DFT results

EuRu2Ge2 (I4/mmm) by DFT (r2SCAN) → calculated bandgap 0.00 eV
ordered Zr0.5Ti0.5Ga3 (No. 123) by DFT (r2SCAN) → reflectance at 450 nm 57 %, reflectance at 550 nm 52 %, reflectance at 633 nm 54 %, reflectance at 650 nm 55 %
Ag3RuCl2F6 (No. 12) by DFT (r2SCAN) → energy above hull (E_hull) 0.0 meV per atom, energy of cohesion 3.35 eV per atom, mass per unit volume 4.91 g/cm^3
Mg4Rh2GaAl (P-6m2) by DFT (r2SCAN) → wavelength of the reflectance dip 610 nm, reflectivity at the bottom of the spectral dip 51 %
La2(CN2)NCl (No. 65) by r2SCAN shifted to the HSE06 gap → refractive index na at 589 nm 2.24, refractive index n along [010] at λ = 589 nm 2.30, refractive index nc at 589 nm 2.18
Ba2CuCr2F14 (No. 15) by r2SCAN+U → V/N 14.1 Å³/atom
ScGaGe2 (No. 123) by DFT (r2SCAN) → compression modulus 85 GPa
Ca2NiPt4Sn3 (No. 115) by DFT (r2SCAN) → V/N 20.4 Å³/atom